Task: estimate the HISS result for WCr2PtC in P4/mmm, no. 123.
Answer: density of states within about 0.4 eV of the Fermi level 0.326 states/eV per atom and largest spin moment on one atom 2.516 μB

Task: estimate the PBEsol result for Ti2Co5NiAl4 in I4/mmm (+1.5% uniaxial strain along [001], other dimensions held).
Answer: density of states within about 0.4 eV of the Fermi level 0.703 states/eV per atom, energy relative to the unstrained cell 2.404 meV/atom and uniaxial stress, positive in tension 3.678 GPa

Q: What does MGGAC give for W6CoMn2Ni3 in P4mm, no. 99?
A: The density of states within about 0.4 eV of the Fermi level is 0.781 states/eV per atom, the spin polarisation near the Fermi level is 2.49 % and the largest spin moment on one atom is 3.192 μB.

Q: What does HSE06 give for Ag5PdAl9 in R3, no. 146?
A: The density of states within about 0.4 eV of the Fermi level is 0.229 states/eV per atom.

Task: estimate the BEEF-vdW result for InSbTe4 in P-1.
Answer: density of states within about 0.4 eV of the Fermi level 0.578 states/eV per atom

Task: estimate the rSCAN result for Ag3CuBr8 in R-3m, no. 166.
Answer: density of states within about 0.4 eV of the Fermi level 0.876 states/eV per atom

Q: What does r²SCAN give for Sn2Ge9Si5 in R3m?
A: The density of states within about 0.4 eV of the Fermi level is 0.066 states/eV per atom.

Q: What does EV93 give for Fe3Pd2Pt4Ni3 in P2/m, no. 10?
A: The density of states within about 0.4 eV of the Fermi level is 0.856 states/eV per atom, the spin polarisation near the Fermi level is -57.85 % and the largest spin moment on one atom is 3.220 μB.

Task: estimate the PBEsol result for LaPdMnGe2 in I-4m2, no. 119 (spins parallel).
Answer: density of states within about 0.4 eV of the Fermi level 0.578 states/eV per atom, spin polarisation near the Fermi level -4.34 % and largest spin moment on one atom 3.340 μB

Task: estimate the rMS-RPBEl result for TaPt3Se8 in C2/m, no. 12.
Answer: density of states within about 0.4 eV of the Fermi level 0.271 states/eV per atom

Task: estimate the LDA result for HfZr2TaTe8 in C2/m.
Answer: density of states within about 0.4 eV of the Fermi level 0.452 states/eV per atom

In experiments on FeSn2 (tetragonal, I4/mcm), the ordered moment is 1.6 μB (for Fe, neutron diffraction).
Task: estimate the r²SCAN result for FeSn2 in Fddd (spins ferromagnetic).
Answer: density of states within about 0.4 eV of the Fermi level 0.473 states/eV per atom, spin polarisation near the Fermi level -17.28 % and largest spin moment on one atom 2.387 μB

Q: What does SCAN+rVV10 give for TaMo3S5Te3 in P3m1, no. 156?
A: The density of states within about 0.4 eV of the Fermi level is 0.214 states/eV per atom.

Q: What does r2SCAN+SOC give for Ag12Al5Ga in P-62m?
A: The density of states within about 0.4 eV of the Fermi level is 0.262 states/eV per atom.

Q: What does LDA give for Ru4SiGe in Pmc2_1, no. 26?
A: The density of states within about 0.4 eV of the Fermi level is 0.846 states/eV per atom.

Task: estimate the r²SCAN result for Au5BiO5 in C2/m, no. 12.
Answer: density of states within about 0.4 eV of the Fermi level 0.333 states/eV per atom

Task: estimate the r²SCAN result for TaCoIrAl5 in P2, no. 3 (Pmm2 order).
Answer: density of states within about 0.4 eV of the Fermi level 0.449 states/eV per atom

Q: What does r2SCAN+D3(BJ) give for C14H10N4S4 in C2/m (-3.6% uniaxial strain along [001])?
A: The density of states within about 0.4 eV of the Fermi level is 0.169 states/eV per atom, the energy relative to the unstrained cell is 2.898 meV/atom and the uniaxial stress, positive in tension is -2.776 GPa.

Task: estimate the v2-sregTM result for Zr4Ta2SiC4 in C2/m, no. 12 (at 4 GPa).
Answer: density of states within about 0.4 eV of the Fermi level 0.327 states/eV per atom

Task: estimate the rev-vdW-DF2 result for Ni2Se3S in Cm, no. 8.
Answer: density of states within about 0.4 eV of the Fermi level 0.497 states/eV per atom and energy relative to the C2/m order with 42% unlike pairs -0.979 meV/atom

Q: What does PBEsol give for Nb2Ir3Ru3 in P-3m1, no. 164?
A: The density of states within about 0.4 eV of the Fermi level is 0.960 states/eV per atom, the shear modulus (Hill average) is 161.6 GPa, the Young's modulus (Hill average) is 414.5 GPa, the elastic constant C11 is 525.6 GPa, the elastic constant C12 is 223.6 GPa and the elastic constant C13 is 194.6 GPa.

Q: What does PBEsol give for Sr4Ti4O11 in Amm2, no. 38?
A: The density of states within about 0.4 eV of the Fermi level is 0.284 states/eV per atom, the spin polarisation near the Fermi level is 11.34 % and the largest spin moment on one atom is 0.290 μB.

Task: estimate the r2SCAN+SOC result for AlMo in I4_1/amd, no. 141.
Answer: density of states within about 0.4 eV of the Fermi level 0.325 states/eV per atom and energy relative to the C2/m structure -69.98 meV/atom

Q: What does r2SCAN+SOC give for CrTe2 in C2/m, no. 12 (spins up-up-down)?
A: The density of states within about 0.4 eV of the Fermi level is 0.495 states/eV per atom, the largest spin moment on one atom is 3.013 μB and the largest orbital moment on one atom, in size is 0.013 μB.

Task: estimate the r²SCAN result for Ag8CuSb3 in P3m1, no. 156 (remark: doubtful).
Answer: density of states within about 0.4 eV of the Fermi level 0.344 states/eV per atom

Q: What does PBEsol give for IrTl2BiO8 in Cmmm, no. 65?
A: The density of states within about 0.4 eV of the Fermi level is 0.338 states/eV per atom, the spin polarisation near the Fermi level is 16.61 % and the largest spin moment on one atom is 0.598 μB.

Task: estimate the PBEsol result for Sc3ZrRu4 in C2/m, no. 12.
Answer: density of states within about 0.4 eV of the Fermi level 0.735 states/eV per atom, shear modulus (Hill average) 70.21 GPa, Young's modulus (Hill average) 184.9 GPa, Poisson's ratio (Hill average) 0.317, longitudinal speed of sound in a polycrystal 5.677 km/s and transverse speed of sound in a polycrystal 2.939 km/s

Q: What does r2SCAN+rVV10 give for Hf3Sn2Se7Te3 in P3m1, no. 156?
A: The density of states within about 0.4 eV of the Fermi level is 0.159 states/eV per atom.

Task: estimate the WC result for MgTiRh4Zn2 in P4/mmm, no. 123 (P4/mmm order with 100% unlike pairs).
Answer: density of states within about 0.4 eV of the Fermi level 0.426 states/eV per atom

Q: What does r²SCAN give for TiAl3Cu12 in Fmm2, no. 42 (+1% uniaxial strain along [100])?
A: The density of states within about 0.4 eV of the Fermi level is 0.299 states/eV per atom, the energy relative to the unstrained cell is 0.826 meV/atom and the uniaxial stress, positive in tension is 2.326 GPa.

Q: What does LDA give for β-NbPt3 (at 10 GPa)?
A: The density of states within about 0.4 eV of the Fermi level is 0.515 states/eV per atom.

Q: What does LDA give for Cu2ZnO4 in Fd-3m, no. 227?
A: The density of states within about 0.4 eV of the Fermi level is 0.714 states/eV per atom, the spin polarisation near the Fermi level is 4.51 % and the largest spin moment on one atom is 0.627 μB.